Within HSE06 on r2SCAN geometries, an O atom (bonded to 4 In; to 3 In without the defect; 3.68 Å from the defect) at an O vacancy with one H 2.8 Å away (charge -1; as H on metal; the missing O was bonded to 3 In; the metals nearest to the vacant site are In at 1.5 Å, In at 1.9 Å, In at 2.3 Å, In at 2.8 Å and In at 3.4 Å) in amorphous In-Zn oxide (In:Zn = 5:1) (remark: such values missed their lab check; a learned potential made the glass; metals trap two of the electrons, and in HSE06 such forms are almost never as stable as charge +1) is found to have a nuclear quadrupole coupling constant C_Q of ¹⁷O of 4.39 MHz. Within HSE06 on r2SCAN geometries, an O atom (bonded to 4 In; 3.53 Å from the defect) at interstitial H (charge +1; as a hydroxyl; nearest metals In at 2.5 Å, In at 2.7 Å, In at 2.7 Å, In at 2.8 Å and In at 2.9 Å) in amorphous indium gallium oxide with an atomic In:Ga ratio of 2:1 (remark: such values missed their lab check; a learned potential made the glass) is found to have a nuclear quadrupole coupling constant C_Q of ¹⁷O of 2.26 MHz. Within LAK on r2SCAN geometries, an O atom (bonded to 2 In and 2 Zn; 3.74 Å from the defect) at interstitial H (charge -1; as H on metal; nearest metals Zn at 1.6 Å, Zn at 1.7 Å, Zn at 2.0 Å, Zn at 2.6 Å and Zn at 3.4 Å) in amorphous In-Zn oxide (In:Zn = 1:3) (remark: such values missed their lab check; a learned potential made the glass; usually not the lowest form at this charge) is found to have a nuclear quadrupole coupling constant C_Q of ¹⁷O of 2.00 MHz. An O atom (bonded to 2 Ga and 1 Zn; 2.46 Å from the defect) at interstitial H (charge -1; as H on metal; nearest metals Zn at 1.6 Å, Ga at 1.7 Å, Ga at 3.2 Å, Ga at 3.5 Å and Zn at 3.6 Å) in amorphous mixed oxide of indium, gallium and zinc in the atomic proportions 2:3:1 was studied in HSE06 on r2SCAN geometries (remark: such values missed their lab check; a learned potential made the glass; usually not the lowest form at this charge), where its nuclear quadrupole coupling constant C_Q of ¹⁷O equals 6.19 MHz. Within r2SCAN, an O atom (bonded to 4 In; to 3 In without the defect; 3.51 Å from the defect) at an O vacancy (charge 0; the missing O was bonded to 3 In; nearest metals In at 1.5 Å, In at 2.3 Å, In at 2.8 Å, In at 3.8 Å and In at 3.9 Å) in amorphous In-Ga-Zn oxide (In:Ga:Zn = 4:1:1) (remark: such values missed their lab check; a learned potential made the glass; includes a lasting rearrangement of the glass) is found to have a nuclear quadrupole coupling constant C_Q of ¹⁷O of 3.04 MHz and an electric field gradient asymmetry parameter of 0.47. Within LAK on r2SCAN geometries, an O atom (bonded to 2 Ga and 1 Zn; 3.71 Å from the defect) at interstitial H (charge +1; as a hydroxyl; nearest metals Ga at 2.4 Å, Zn at 2.6 Å, Zn at 2.6 Å, Ga at 2.8 Å and Zn at 3.1 Å) in amorphous mixed oxide of indium, gallium and zinc in the atomic proportions 1:3:6 (remark: such values missed their lab check; a learned potential made the glass) is found to have a nuclear quadrupole coupling constant C_Q of ¹⁷O of 4.16 MHz. Within LAK on r2SCAN geometries, an O atom (bonded to 2 Ga and 1 Zn; 3.43 Å from the defect) at an O vacancy with one H 3.5 Å away (charge -1; as H on metal; the missing O was bonded to 2 In and 1 Zn; the metals nearest to the vacant site are In at 1.6 Å, Zn at 1.7 Å, Zn at 1.8 Å, In at 3.6 Å and Zn at 4.0 Å) in amorphous mixed oxide of indium, gallium and zinc in the atomic proportions 2:1:2 (remark: such values missed their lab check; a learned potential made the glass; metals trap two of the electrons, and in HSE06 such forms are almost never as stable as charge +1) is found to have a nuclear quadrupole coupling constant C_Q of ¹⁷O of 3.78 MHz. An O atom (bonded to 4 Zn at 1.90 to 2.12 Å) in amorphous In-Zn oxide (In:Zn = 1:2) (defect-free, quenched sample 4) was studied in r2SCAN (remark: such values missed their lab check; a learned potential made the glass), where its nuclear quadrupole coupling constant C_Q of ¹⁷O equals -3.02 MHz and its electric field gradient asymmetry parameter equals 0.28. Within HSE06 on r2SCAN geometries, an O atom (bonded to 3 Ga at 1.81 to 2.13 Å) in amorphous gallium zinc oxide with an atomic Ga:Zn ratio of 2:1 (sample 7, generated by quenching, no defect introduced) (remark: such values missed their lab check; a learned potential made the glass; the sign means little, as η is near 1) is found to have a nuclear quadrupole coupling constant C_Q of ¹⁷O of -4.04 MHz. Within r2SCAN, an O atom (bonded to 2 Ga and 1 Zn at 1.83 to 1.91 Å) in amorphous gallium zinc oxide with an atomic Ga:Zn ratio of 1:2 (sample 5, generated by quenching, no defect introduced) (remark: such values missed their lab check; a learned potential made the glass) is found to have a nuclear quadrupole coupling constant C_Q of ¹⁷O of 5.83 MHz and an electric field gradient asymmetry parameter of 0.35. Within r2SCAN, an O atom (bonded to 3 Ga; 3.14 Å from the defect) at interstitial H (charge +1; as a hydroxyl; nearest metals Ga at 2.2 Å, Ga at 2.4 Å, Ga at 2.5 Å, In at 2.9 Å and Ga at 3.3 Å) in amorphous indium gallium oxide with an atomic In:Ga ratio of 1:2 (remark: such values missed their lab check; a learned potential made the glass) is found to have a nuclear quadrupole coupling constant C_Q of ¹⁷O of 6.10 MHz and an electric field gradient asymmetry parameter of 0.32. Within r2SCAN, an O atom (of a hydroxyl; neighbours In at 2.09 Å (which has 6 O), Zn at 2.12 Å (4 O), In at 2.34 Å (5 O); H at 0.975 Å; 0.98 Å from the defect) at interstitial H (charge -1; as a hydroxyl; nearest metals Zn at 2.4 Å, In at 2.4 Å, Zn at 2.4 Å, In at 2.5 Å and Zn at 2.9 Å) in amorphous mixed oxide of indium, gallium and zinc in the atomic proportions 5:1:6 (remark: such values missed their lab check; a learned potential made the glass; the structure isn't a minimum in HSE06; it may ionize in a larger cell; metals trap two of the electrons, and in HSE06 such forms are almost never as stable as charge +1) is found to have a nuclear quadrupole coupling constant C_Q of ¹⁷O of -5.40 MHz and an electric field gradient asymmetry parameter of 0.49. An O atom (bonded to 1 In, 1 Ga and 1 Zn; to 1 In, 1 Ga and 2 Zn without the defect; 3.72 Å from the defect) at an O vacancy (charge +2; the missing O was bonded to 1 In, 1 Ga and 1 Zn; nearest metals In at 2.1 Å, Ga at 2.4 Å, Zn at 2.7 Å, Ga at 3.6 Å and Ga at 3.7 Å) in melt-quenched amorphous InGaZnO₄ (quench rate 3 K/ps) was studied in r2SCAN (remark: such values missed their lab check; a learned potential made the glass; includes a lasting rearrangement of the glass), where its nuclear quadrupole coupling constant C_Q of ¹⁷O equals 4.26 MHz and its electric field gradient asymmetry parameter equals 0.71. Within LAK on r2SCAN geometries, an O atom (bonded to 2 In, 1 Ga and 1 Zn; 3.13 Å from the defect) at an O vacancy holding two H (charge +2; as one H on metal and a hydroxyl; the missing O was bonded to 2 Ga and 1 Zn; nearest metals Ga at 1.8 Å, Zn at 1.9 Å, Ga at 2.8 Å, Ga at 3.2 Å and In at 3.5 Å) in amorphous In-Ga-Zn oxide (In:Ga:Zn = 10:1:1) (remark: such values missed their lab check; a learned potential made the glass) is found to have a nuclear quadrupole coupling constant C_Q of ¹⁷O of 3.42 MHz. An O atom (bonded to 3 In and 1 Zn; 2.56 Å from the defect) at an O vacancy with one H 2.2 Å away (charge -1; as H on metal; the missing O was bonded to 1 In, 1 Ga and 2 Zn; the metals nearest to the vacant site are Zn at 1.4 Å, Ga at 1.5 Å, Zn at 2.0 Å, In at 2.4 Å and Zn at 3.4 Å) in amorphous mixed oxide of indium, gallium and zinc in the atomic proportions 4:2:3 was studied in HSE06 on r2SCAN geometries (remark: such values missed their lab check; a learned potential made the glass; it may ionize in a larger cell; metals trap two of the electrons, and in HSE06 such forms are almost never as stable as charge +1), where its nuclear quadrupole coupling constant C_Q of ¹⁷O equals -3.43 MHz. An O atom (bonded to 3 In; 3.97 Å from the defect) at interstitial H (charge -1; as a hydroxyl; nearest metals In at 2.6 Å, In at 2.7 Å, In at 2.8 Å, In at 2.8 Å and In at 2.9 Å) in amorphous In₂O₃ was studied in r2SCAN (remark: such values missed their lab check; a learned potential made the glass; metals trap two of the electrons, and in HSE06 such forms are almost never as stable as charge +1; includes a lasting rearrangement of the glass), where its nuclear quadrupole coupling constant C_Q of ¹⁷O equals 4.48 MHz and its electric field gradient asymmetry parameter equals 0.75. An O atom (bonded to 2 Ga and 1 Zn; 3.23 Å from the defect) at an O vacancy holding two H (charge +2; as one H on metal and a hydroxyl; the missing O was bonded to 3 Ga; nearest metals Ga at 1.8 Å, Ga at 2.0 Å, Ga at 2.2 Å, Ga at 3.1 Å and Zn at 3.6 Å) in amorphous gallium zinc oxide with an atomic Ga:Zn ratio of 5:1 was studied in r2SCAN (remark: such values missed their lab check; a learned potential made the glass), where its nuclear quadrupole coupling constant C_Q of ¹⁷O equals 4.34 MHz and its electric field gradient asymmetry parameter equals 0.82. Within HSE06 on r2SCAN geometries, an O atom (bonded to 2 Ga and 2 Zn at 1.85 to 2.21 Å) in amorphous gallium zinc oxide with an atomic Ga:Zn ratio of 1:1 (sample 7, generated by quenching, no defect introduced) (remark: such values missed their lab check; a learned potential made the glass) is found to have a nuclear quadrupole coupling constant C_Q of ¹⁷O of 3.96 MHz. Within HSE06 on r2SCAN geometries, an O atom (bonded to 1 In, 1 Ga and 2 Zn; to 1 In, 1 Ga and 1 Zn without the defect; 3.64 Å from the defect) at an O vacancy (charge 0; the missing O was bonded to 2 In, 1 Ga and 1 Zn; nearest metals Zn at 1.7 Å, In at 2.1 Å, In at 2.1 Å, Ga at 2.5 Å and In at 3.3 Å) in amorphous mixed oxide of indium, gallium and zinc in the atomic proportions 1:2:1 (remark: such values missed their lab check; a learned potential made the glass) is found to have a nuclear quadrupole coupling constant C_Q of ¹⁷O of 1.99 MHz. An O atom (bonded to 3 In and 1 Zn; 3.09 Å from the defect) at an O vacancy holding two H (charge 0; as two H on metals; the missing O was bonded to 2 In and 2 Zn; nearest metals In at 2.2 Å, In at 2.2 Å, Zn at 2.4 Å, Zn at 3.1 Å and Zn at 3.1 Å) in amorphous mixed oxide of indium, gallium and zinc in the atomic proportions 2:1:3 was studied in HSE06 on r2SCAN geometries (remark: such values missed their lab check; a learned potential made the glass), where its nuclear quadrupole coupling constant C_Q of ¹⁷O equals 4.49 MHz. Within LAK on r2SCAN geometries, an O atom (bonded to 3 Ga; 3.01 Å from the defect) at an O vacancy holding one H (charge +1; as H on metal; the missing O was bonded to 3 Ga; nearest metals Ga at 1.7 Å, Ga at 1.9 Å, Ga at 2.8 Å, Ga at 2.9 Å and Ga at 3.2 Å) in amorphous Ga₂O₃ (remark: such values missed their lab check; a learned potential made the glass) is found to have a nuclear quadrupole coupling constant C_Q of ¹⁷O of 5.30 MHz. Within HSE06 on r2SCAN geometries, an O atom (bonded to 1 In and 2 Ga; to 2 In and 2 Ga without the defect; 3.10 Å from the defect) at an O vacancy (charge 0; the missing O was bonded to 3 Ga; nearest metals Ga at 1.2 Å, Ga at 1.7 Å, Ga at 3.0 Å, Zn at 3.1 Å and Ga at 3.5 Å) in amorphous In-Ga-Zn oxide (In:Ga:Zn = 1:4:1) (remark: such values missed their lab check; a learned potential made the glass) is found to have a nuclear quadrupole coupling constant C_Q of ¹⁷O of -3.10 MHz. Within r2SCAN, an O atom (bonded to 4 In; 3.90 Å from the defect) at an O vacancy holding two H (charge +2; as one H on metal and a hydroxyl; the missing O was bonded to 3 In and 1 Ga; nearest metals In at 2.1 Å, Ga at 2.2 Å, In at 2.2 Å, In at 2.5 Å and In at 3.4 Å) in amorphous indium gallium oxide with an atomic In:Ga ratio of 3:1 (remark: such values missed their lab check; a learned potential made the glass) is found to have a nuclear quadrupole coupling constant C_Q of ¹⁷O of -1.41 MHz and an electric field gradient asymmetry parameter of 0.45. Within LAK on r2SCAN geometries, an O atom (bonded to 1 In and 2 Ga; 3.77 Å from the defect) at interstitial H (charge -1; as a hydroxyl; nearest metals Ga at 2.4 Å, Ga at 2.7 Å, In at 2.7 Å, Ga at 2.8 Å and In at 3.2 Å) in amorphous indium gallium oxide with an atomic In:Ga ratio of 1:5 (remark: such values missed their lab check; a learned potential made the glass; it may ionize in a larger cell; metals trap two of the electrons, and in HSE06 such forms are almost never as stable as charge +1) is found to have a nuclear quadrupole coupling constant C_Q of ¹⁷O of 3.57 MHz. Within LAK on r2SCAN geometries, an O atom (bonded to 4 Zn; 2.85 Å from the defect) at an O vacancy holding two H (charge 0; as two H on metals; the missing O was bonded to 2 In and 2 Zn; nearest metals Zn at 2.1 Å, Zn at 2.1 Å, In at 2.2 Å, In at 2.8 Å and Zn at 3.2 Å) in amorphous indium zinc oxide with an atomic In:Zn ratio of 1:5 (remark: such values missed their lab check; a learned potential made the glass; the sign means little, as η is near 1) is found to have a nuclear quadrupole coupling constant C_Q of ¹⁷O of 1.50 MHz. Within HSE06 on r2SCAN geometries, an O atom (bonded to 1 In, 2 Ga and 1 Zn; 3.60 Å from the defect) at interstitial H (charge -1; as H on metal; nearest metals In at 1.8 Å, In at 1.9 Å, Ga at 2.9 Å, Ga at 3.0 Å and Ga at 3.1 Å) in amorphous mixed oxide of indium, gallium and zinc in the atomic proportions 3:2:1 (remark: such values missed their lab check; a learned potential made the glass; usually not the lowest form at this charge; includes a lasting rearrangement of the glass) is found to have a nuclear quadrupole coupling constant C_Q of ¹⁷O of -1.22 MHz. Within HSE06 on r2SCAN geometries, an O atom (bonded to 3 In and 1 Ga at 1.93 to 2.33 Å) in amorphous In-Ga oxide (In:Ga = 1:1) (defect-free, quenched sample 7) (remark: such values missed their lab check; a learned potential made the glass) is found to have a nuclear quadrupole coupling constant C_Q of ¹⁷O of 2.95 MHz. Within HSE06 on r2SCAN geometries, an O atom (bonded to 1 In, 1 Ga and 2 Zn; 3.72 Å from the defect) at interstitial H (charge -1; as a hydroxyl; nearest metals Zn at 2.6 Å, Zn at 2.7 Å, Ga at 2.7 Å, In at 2.8 Å and Ga at 2.9 Å) in amorphous mixed oxide of indium, gallium and zinc in the atomic proportions 1:3:2 (remark: such values missed their lab check; a learned potential made the glass; metals trap two of the electrons, and in HSE06 such forms are almost never as stable as charge +1) is found to have a nuclear quadrupole coupling constant C_Q of ¹⁷O of 4.38 MHz. Within HSE06 on r2SCAN geometries, an O atom (bonded to 1 In and 3 Zn at 1.93 to 2.12 Å) in amorphous indium zinc oxide with an atomic In:Zn ratio of 1:1 (sample 6, generated by quenching, no defect introduced) (remark: such values missed their lab check; a learned potential made the glass) is found to have a nuclear quadrupole coupling constant C_Q of ¹⁷O of -2.82 MHz. An O atom (bonded to 3 In; 3.38 Å from the defect) at an O vacancy with one H 3.8 Å away (charge -1; as H on metal; the missing O was bonded to 1 Ga and 2 Zn; the metals nearest to the vacant site are In at 1.6 Å, In at 1.8 Å, Zn at 1.9 Å, Zn at 3.5 Å and In at 3.6 Å) in amorphous mixed oxide of indium, gallium and zinc in the atomic proportions 5:1:3 was studied in HSE06 on r2SCAN geometries (remark: such values missed their lab check; a learned potential made the glass; it may ionize in a larger cell; metals trap two of the electrons, and in HSE06 such forms are almost never as stable as charge +1), where its nuclear quadrupole coupling constant C_Q of ¹⁷O equals 4.35 MHz. An O atom (bonded to 1 In and 2 Zn; 3.44 Å from the defect) at an O vacancy with one H 3.1 Å away (charge -1; as H on metal; the missing O was bonded to 1 Ga and 2 Zn; the metals nearest to the vacant site are Zn at 1.6 Å, Ga at 1.6 Å, Zn at 2.2 Å, Zn at 2.6 Å and In at 3.3 Å) in amorphous mixed oxide of indium, gallium and zinc in the atomic proportions 2:1:1 was studied in LAK on r2SCAN geometries (remark: such values missed their lab check; a learned potential made the glass; the structure isn't a minimum in HSE06; it may ionize in a larger cell; metals trap two of the electrons, and in HSE06 such forms are almost never as stable as charge +1), where its nuclear quadrupole coupling constant C_Q of ¹⁷O equals 4.37 MHz.